Simulation summary

Co₄Fe₃Ge₂ (P3̄m1) by GGA-PBEsol → calculated Eg 0.00 eV
C₂₂H₁₄N₂ (P2₁/c), at p = 2 GPa by HSE06+D3 → lattice parameter a 9.124 Å, b-axis length 5.058 Å, lattice constant c 14.79 Å, mass per unit volume 1.595 g/cm3, avg. NN distance rNN 1.154 Å, min. C–1NN distance 1.077 Å